compound	space group	functional	ΔH<sub>f</sub> [eV atom⁻¹]
Sc<sub>3</sub>SeTe<sub>2</sub>	Immm	DFT-PBEsol	-1.34
Bi<sub>2</sub>CdBa<sub>2</sub>	Cmc2<sub>1</sub>	DFT (r2SCAN)	-0.96
ZrPd2In	P63/mmc	r2SCAN+rVV10	-0.71
Cs6OTe2	P-3m1	PBEsol+D3(BJ)	-1.16